Compound & System & Functional & Remark & Solute binding energy relative to a substitutional site in bulk Ir, negative if bound [eV] \\
\hline
Ir(Zn) Σ11 (113)/[1$\bar{1}$0] symmetric tilt grain boundary, fcc Ir host with Zn at the boundary & substituted for the most compressed Ir atom, one solute atom per 0.86 nm² of grain boundary & r²SCAN & this method missed its lab check & -0.03 \\